Computed values

rev-vdW-DF2 gives CH3CH2CH3(ads) → CH3CH2CH2(ads) + H(ads) on Al-terminated D023-ZrAl3(110) (remark: not checked against measurements) a ΔrE for separately adsorbed species of 0.18 eV.

RPBE//rev-vdW-DF2 gives the reaction NH3* + O* → NH2* + OH* on Rh(111) precovered with 11.9 O per nm² (1.01 nm² cell) (remark: not checked against measurements) a ΔrE for separately adsorbed species of 0.93 eV.

rev-vdW-DF2 on r2SCAN+rVV10 geometries gives the reaction Si-O + NH3 → Si-NH2 + H-O of one molecule with one Si-O bond in low-density amorphous SiO2 (at one 1.61 Å bond picked as typical, with the attacked Si bonded to 4 O, and the leaving O to 2 Si at an angle of 146° to the bond) (remark: the same calculation in r2SCAN+rVV10 missed its lab check on reaction energies; the glass is a bond-switching model) an overall reaction energy from the free gas molecule and guest-free glass to the product (negative if downhill) of 0.87 eV.

rev-vdW-DF2 predicts that the elementary step O3* → O2* + O* on O-covered Ru(10-15) with 8.9 preadsorbed O atoms per nm² (1.35 nm² cell) (remark: not checked against measurements; an adsorbed state may be short-lived; it may split as it lands; the layer rearranges into a higher form than its reference, and a lower one may exist; the search may have missed a lower arrangement of the layer) has a ΔrE for separately adsorbed species of -2.37 eV.

r2SCAN+rVV10//rev-vdW-DF2 predicts that the reaction Hf(CH3O)(MeCp)2(CH3)* + H* → Hf(CH3O)(MeCp)(CH3)* + MeCpH* on Hf/N-terminated HfN(100) (MeCpH: 1-methylcyclopentadiene) (remark: this method puts whole depositions too far uphill) has a ΔrE for separately adsorbed species of -0.31 eV.

rev-vdW-DF2 predicts that the loss of one H atom from adsorbed HCHO to the Ir(111) surface, leaving HCO* and H*, at a chlorine precoverage of 7.8 atoms per nm² (1.03 nm² cell) (remark: not checked against measurements; the layer rearranges into a higher form than its reference, and a lower one may exist; an adsorbed state may be short-lived; the search may have missed a lower arrangement of the layer) has a ΔrE for separately adsorbed species of -0.27 eV.

r2SCAN+rVV10//rev-vdW-DF2 gives the splitting of adsorbed Pt(cod) into adsorbed Pt(cyclo[CH2CH2CHCHCH2CHCHCH]) and adsorbed H on platinum(111) (cod: 1,5-cyclooctadiene) (remark: this method puts whole depositions too far uphill) a ΔrE for separately adsorbed species of 0.07 eV.

RPBE//rev-vdW-DF2 predicts that the surface reaction Si2H6(ads) → 2 SiH3(ads) on Si-terminated tetragonal MoSi2(112) with 4.8 Cl per nm² coadsorbed (1.24 nm² cell) (remark: not checked against measurements; the surface itself rearranges; the layer rearranges into a higher form than its reference, and a lower one may exist) has a ΔrE for separately adsorbed species of 0.23 eV.

rev-vdW-DF2 predicts that the surface reaction AlH_ad → Al_ad + H_ad on the Al termination of Ni2Al3(10-11) (remark: this method puts whole depositions too far uphill) has a ΔrE for separately adsorbed species of -0.22 eV.

RPBE//rev-vdW-DF2 gives the reaction MoH2Cp2* → MoHCp2* + H* on Mo(111) (remark: this method puts whole depositions too far uphill; an adsorbate's ring lies on the surface, and has nearly left its metal) a ΔrE for separately adsorbed species of -0.24 eV.

r2SCAN+rVV10 gives the etch step (*Si)2(*SiCl)SiCl + FNO(g) → (*Si)(*SiCl)SiClF + *Si(NO) (FNO breaking the Si-Si back bond) on Si(100)-(2×1), with one Cl on each dimer atom (1.18 nm² cell) (remark: not checked against measurements; other bonds change too) a reaction energy from separated reactants to product of -5.77 eV.

optB88-vdW//rev-vdW-DF2 predicts that the reaction Al(CH3CH(CH2)CH3)(Cp)* → Al(Cp)* + CH3CH(CH2)CH3* on Al/Cu-terminated θ-CuAl2(101) (remark: this method puts whole depositions too far uphill) has a ΔrE for separately adsorbed species of -0.12 eV.

RPBE//rev-vdW-DF2 predicts that the fragmentation of surface-bound SiCl2CH2CHCH2 into CH2CHCH2 and SiCl2 adsorbates on NiSi(010) (Ni and Si in the terminating layer, unit cell edges b < a < c) (remark: not checked against measurements) has a ΔrE for separately adsorbed species of 0.07 eV.

HSE06-D3(BJ)//r2SCAN+rVV10 predicts that the reaction GaCl3(g) + H* → GaCl2* + HCl(g) (exchange with a surface group; the molecule's Cl atom bonds to the surface group's H atom, and the rest of the molecule stays on the surface) at a surface N atom on H-terminated GaN(000-1) (H on three top atoms in four, 1.05 nm² cell) (remark: not checked against measurements) has an E_rxn (separated products vs. separated reactants) of -0.45 eV.

RPBE//r2SCAN+rVV10 predicts that the etch step *RuCl3 + *Cl → RuCl4(g) (the Ru is an adatom, and takes Cl from the terrace) on RuAl(110) with 1.0 Cl per nm² on its terrace (1.00 nm² cell) (remark: not checked against measurements; its electronic state is in doubt; r2SCAN+rVV10's magnetism here may be an artefact) has a reaction energy to the adsorbed product in its most stable configuration found of -0.40 eV.

r2SCAN+rVV10//rev-vdW-DF2 predicts that CH3F(ads) → CH3(ads) + F(ads) on Ti5Si3(0001) with mixed Si/Ti termination (remark: not checked against measurements; run without spin, with rev-vdW-DF2's change with spin added; the program warned about an electronic state) has a ΔrE for separately adsorbed species of -4.10 eV.

RPBE//rev-vdW-DF2 gives the dissociation of adsorbed Si3H8 into adsorbed SiH3SiH2SiH2 and adsorbed H on the Si-terminated (011) surface of IrSi (b < a < c setting) precovered with 8.9 Cl per nm² (1.57 nm² cell) (remark: not checked against measurements) a ΔrE for separately adsorbed species of -0.21 eV.

RPBE//r2SCAN+rVV10 gives the etch step (*N)ZrF3 + HCl(g) → *NH + ZrClF3(g) (HCl breaking the last Zr-N back bond; once the site has reacted with 2 HF; Zr in place of the reacting Si atom; the site also has a dative bond to *NH2) on β-Si3N4(0001) with surface group densities of 6.0 nm⁻² for NH2 and 6.0 nm⁻² for NH (1.50 nm² cell) (remark: not checked against measurements) an energy of reaction for infinitely separated reactants and products of -0.44 eV.

r2SCAN+rVV10 gives the etch step *TiBr + HBr(g) → *TiBr-Br + H (on 1 O) (HBr splitting its H-Br bond; once the site has reacted with 1 HBr) on bare (001) face of tetragonal-phase SrTiO3, terminated by a TiO2 plane (1.21 nm² cell) (remark: not checked against measurements; other bonds change too) a reaction energy from the separated reactants to the product of -1.76 eV.

RPBE//rev-vdW-DF2 predicts that the reaction AlH(N(CH3)2)* → Al(N(CH3)2)* + H* on Al/Cu-terminated η2-CuAl(001) (axes b < c < a) (remark: this method puts whole depositions too far uphill) has a ΔrE for separately adsorbed species of 0.28 eV.